{"compound": "Sr2CdAsSb", "space_group": "Cmc21", "method": "HSE06", "remark": "without LO-TO splitting", "highest-frequency Γ mode without LO–TO splitting [cm⁻¹]": 166}
{"compound": "Al2PAs", "space_group": "P-4m2, No. 115", "method": "r²SCAN", "volume [Å3/atom]": 22}
{"compound": "Cu2AgFrTeSe", "space_group": "Cm, No. 8", "system": "SL with (m, n) = (1, 1)", "method": "PET-MAD-S 1.6+D3(BJ) (machine-learned potential)", "remark": "doubtful: it relaxed to a cell whose proportions differ from the given one's by over 8%", "heat of formation [eV atom⁻¹]": -0.3}
{"compound": "LaYO2H2", "space_group": "P-4m2", "method": "r²SCAN", "remark": "without LO-TO splitting", "highest-frequency Γ mode without LO–TO splitting [cm⁻¹]": 1149}